Simulation summary

Ti2TaMo3 (space group Cmmm) | RPA@r2SCAN | formation energy: 0.0 eV per atom
Mo<sub>2</sub>PtTi<sub>2</sub> (space group I4/mmm) | r²SCAN | formation energy: -0.6 eV per atom
Al<sub>3</sub>CuRu<sub>2</sub> (space group Cmmm) | HSE | formation energy: -0.8 eV per atom
NbV3C4 (space group Pm-3m) | r²SCAN | formation energy: -0.6 eV per atom